Computed values

rev-vdW-DF2 gives C₂H₅ adsorbate on Rh(111) predosed with 1.3 hfac per square nanometre (1.57 nm² cell, hfac: hexafluoroacetylacetonate) a net Bader charge of the adsorbate of -0.01 e, a change in work function due to adsorption of -0.20 eV and a top harmonic vibrational frequency of the adsorbed species of 2983 cm-1. rev-vdW-DF2 predicts that HCO adsorbed on (111)-oriented iridium after prior adsorption of 1.9 C₅H₅ groups per nm² (slab cell with a surface area of 1.61 nm²) (remark: the layer has a lower arrangement that the search missed) has a net Bader charge of the adsorbate of -0.36 e, a change in work function due to adsorption of -0.04 eV and a top harmonic vibrational frequency of the adsorbed species of 2836 cm-1. rev-vdW-DF2 predicts that SiCl4 adsorbed on Si-terminated tetragonal WSi2(112) precovered with 4.0 N(CH3)2 per nm² (1.24 nm² cell) has a net Bader charge of the adsorbate of -0.02 e, a change in work function due to adsorption of 0.04 eV and a top harmonic vibrational frequency of the adsorbed species of 589 cm-1. rev-vdW-DF2 predicts that C6H6 adsorbed on Mo(321) precovered with 16.2 O per nm² (1.11 nm² cell) has a net Bader charge of the adsorbate of 0.24 e, a change in work function due to adsorption of -0.60 eV and a top harmonic vibrational frequency of the adsorbed species of 3109 cm-1.